| crystal | case | theory | remark | infrared intensity (per cell, field normal to the surface) [km/mol] |
|---|---|---|---|---|
| otherwise H-covered Si(110) | band of the bend of SiH bonded to three Si (8 modes per cell) at the reacting site after the step SiHCl3(g) → SiCl3* + H* (at two bonded surface atoms (bare Si and bare Si)), 1.3 nm² cell | PBEsol | not checked against measurements; the product may have lower forms | 3.6 |
| α-cristobalite SiO2(101) with 4.9 single silanols per nm² | band of the scissor of CH2 bonded to C and Si (one mode per cell) at the reacting site after the step O-H* + Si(nPr)(OMe)3 → O-Si(nPr)(OMe)2* + MeOH, 1.6 nm² cell | rev-vdW-DF2 | not checked against measurements; the product may have lower forms | 4.4 |